DFT results

crystal, symmetry, functional, remark, formation energy referenced to the Pma2 phases of Tl2Ga2SeTe3 and Tl2Ga2SeS3 [meV atom⁻¹]
Tl2Ga2SeTeS2, Pma2, DFT-PBE, doubtful: it includes the strain energy of another functional's geometry, 13.57